First-principles data

r2SCAN+rVV10 gives the reaction Hf-N + H2 → Hf-H + H-N of one molecule with one Hf-N bond in a-Hf2Si2O5N2 (for a single bond of 2.41 Å chosen as representative, the attacked Hf having 5 O and 3 N nearest neighbours and the leaving N having 2 Si and 2 Hf at 90°, 97° and 129° to the bond, molecule adjacent prior to reaction) (remark: a learned potential made the glass) a Bader charge of the attacked Hf of 2.56 e, a Bader charge of the leaving N of -2.15 e, a Bader charge of the molecule's attacking H of -0.05 e and a Bader charge of the transferred H of 0.03 e.
DFT (PBEsol) gives the band of the C-C stretch of CH bonded to two C and Hf (one mode per cell) at the reacting site before the step O-H* + (O)2Hf(C5H5)(NMe2)* → (O)3Hf(C5H5)* + HNMe2 (earlier: HfCp(NMe2)3 binds at O-H and loses NMe2 as HNMe2, then the grafted group loses NMe2 as HNMe2 to another O-H) on OH-terminated amorphous SiO2 (4.1 OH nm⁻²) (cell area 1.5 nm²) (remark: not checked against measurements; one small patch, and a learned potential made the glass) an infrared intensity (per cell, field normal to the surface) of 0.0 km/mol.
optB86b-vdW gives a bilayer of PtSSe (S-Pt-Se from the bottom) midway between AbC AbC and AbC BcA stacking (stacking sequence read from the bottom up, capital letters denote anions) (remark: not checked against measurements; sensitive to the choice of valence shells) an energy relative to AbC AbC stacking of 55.29 meV per unit cell and an interlayer spacing between the facing atomic planes of 3.003 Å.
r2SCAN meta-GGA gives Co_Zr at the (0001) I2 stacking fault in Zr [P63/mmc] a magnetic moment of Co (on the site nearest the fault plane) of 1.98 μB and a magnetic moment of Co (far from the fault) of 1.72 μB.